Calculated properties

PBE gives rhombohedral Li2ZrMoO6 (#146) (remark: doubtful: it includes the strain energy of another functional's geometry) a formation energy from the elements of -2.43 eV atom⁻¹.

PBE gives B2 ruthenium monoaluminide (#221) a formation energy from the elements of -0.64 eV atom⁻¹. In the lab, it shows a formation enthalpy of -120 kJ/mol.

vdW-DF-C09 gives rhombohedral In4Ga3As7 (#160) (remark: doubtful: it includes the strain energy of another functional's geometry) a formation energy from the elements of -0.22 eV atom⁻¹.

LDA predicts that hexagonal NbWS4 (#187) (remark: doubtful: it includes the strain energy of another functional's geometry) has a formation energy from the elements of -1.22 eV atom⁻¹.

PBE+D3(BJ) predicts that CuScAsCl (R3m) has a formation energy from the elements of -0.66 eV atom⁻¹.

PBE gives Ni9Zn3B2C3 (P-62m) a formation energy from the elements of 0.03 eV atom⁻¹.

revPBE gives Co3Pd (P-6m2) (remark: doubtful: it includes the strain energy of another functional's geometry) a formation energy from the elements of 0.11 eV atom⁻¹.

rev-vdW-DF2 gives hexagonal boron monoarsenide (BAs) (#194) a formation energy from the elements of 0.42 eV atom⁻¹.

PBEsol predicts that monoclinic Mg4SSe3 (#9) has a formation energy from the elements of -1.27 eV atom⁻¹.

r2SCAN gives rhombohedral Mg2SiGeO6 (#146) (remark: doubtful: it includes the strain energy of another functional's geometry) a formation energy from the elements of -2.61 eV atom⁻¹.

PBEsol gives trigonal TiMoC (#156) a formation energy from the elements of -0.52 eV atom⁻¹.

PET-OMat-S (machine-learned potential) predicts that trigonal HfTaNbC3 (#164) (P-3m1 order with 33% unlike pairs) has a formation energy from the elements of -0.75 eV atom⁻¹.

r2SCAN+rVV10 gives rhombohedral In4C2Ge (#160) (remark: doubtful: it includes the strain energy of another functional's geometry) a formation energy from the elements of 0.76 eV atom⁻¹.

rev-vdW-DF2 gives orthorhombic Mo3ReS8 (#44) a formation energy from the elements of -0.88 eV atom⁻¹.

LAK gives tetragonal TiCoAgAl (#99) (remark: doubtful: it includes the strain energy of another functional's geometry) a formation energy from the elements of -0.12 eV atom⁻¹.

vdW-DF-C09 gives GeSi2C3 (P3m1) (remark: doubtful: it includes the strain energy of another functional's geometry) a formation energy from the elements of -0.01 eV atom⁻¹.

PET-MAD-S 1.6 (machine-learned potential) predicts that marcasite ruthenium diphosphide has a formation energy from the elements of -0.69 eV atom⁻¹.

PBE predicts that monoclinic Y6AlN7 (#12) has a formation energy from the elements of -1.48 eV atom⁻¹.

PW91 gives orthorhombic HfSnO4 (#65) a formation energy from the elements of -2.53 eV atom⁻¹.

MACE-MPA-0+D3(BJ) (machine-learned potential) predicts that a nanosheet of Bi3SbSe6 has a formation energy from the elements of -0.35 eV atom⁻¹.

PET-MAD-S 1.6 (machine-learned potential) gives monoclinic InAl2N3 (#8) a formation energy from the elements of -1.07 eV atom⁻¹.

PBE predicts that trigonal Re2SeTe3 (#156) (remark: doubtful: it includes the strain energy of another functional's geometry) has a formation energy from the elements of 0.24 eV atom⁻¹.

PBE predicts that monoclinic TiTaNbO6 (#12) (remark: doubtful: it includes the strain energy of another functional's geometry) has a formation energy from the elements of -2.77 eV atom⁻¹.

PBEsol gives monoclinic ScInNb2O8 (#3) a formation energy from the elements of -2.77 eV atom⁻¹.

SCAN gives Sr2AlTaO6 (P4/mmm) (remark: doubtful: it includes the strain energy of another functional's geometry) a formation energy from the elements of -3.37 eV atom⁻¹.

r2SCAN+D3(BJ) predicts that Ti3SnO8 (Immm) has a formation energy from the elements of -2.96 eV atom⁻¹.

PBEsol gives trigonal Cr3CN2 (#164) a formation energy from the elements of -0.31 eV atom⁻¹.

PW91 gives stishovite (silicon(IV) oxide) (#136) (remark: doubtful: it includes the strain energy of another functional's geometry) a formation energy from the elements of -2.61 eV atom⁻¹. When SiO2 (P42/mnm) is measured, the formation enthalpy is -874.4 kJ/mol (stishovite, 298 K).

optB88-vdW gives hexagonal InVS2Se2 (#187) (remark: doubtful: it includes the strain energy of another functional's geometry) a formation energy from the elements of -0.49 eV atom⁻¹.

WC gives orthorhombic SrPbHf2O6 (#25) (remark: doubtful: it includes the strain energy of another functional's geometry) a formation energy from the elements of -3.10 eV atom⁻¹.

optB88-vdW gives Zr2NbN3 (P-3m1) (remark: doubtful: it includes the strain energy of another functional's geometry) a formation energy from the elements of -1.75 eV atom⁻¹.

LDA gives hexagonal InBN2 (#187) a formation energy from the elements of 0.79 eV atom⁻¹.